{"formula": "amorphous Si3N4 bearing 4.3 NH2 groups and 4.3 NH groups per square nanometer", "case": "surface N atom (bonded to H, N and Si; donating an H bond to N; 1.6 Å below the adsorbate-free surface's top heavy atom) beside reacted F2 (split into 2 × F (on Si)), adsorbate coverage of 0.86 per nm²", "xc": "HSE06 ΔSCF on r2SCAN+rVV10 geometries", "remark": "its lab check passed, but had no case like this; one small patch, and a learned potential made the glass; the surface is metastable, as it has a lower form; other products may be lower", "core-level N 1s binding energy (from the vacuum level of the adsorbate-free surface, calibrated to one measured line) [eV]": 402.32, "core-level N 1s binding-energy shift (relative to the substrate's own line) [eV]": 1.25}
{"formula": "clean (110) surface of tungsten", "case": "reaction Hf(NMe2)4 → C8H23HfN4* + H* (by C-H scission; Hf(NMe2)4 = tetrakis(dimethylamido)hafnium) at a full inhibitor layer of methanethiol (bound by MeSH → CH3S* + ½ H2; 8.1 per nm²), simulation cell cross-section 1.48 nm²", "xc": "optB88-vdW//r2SCAN+rVV10", "remark": "not checked against measurements; a product has no bond to the surface, and might desorb", "reaction energy (from the separated reactants to the adsorbed products) [eV]": 1.12}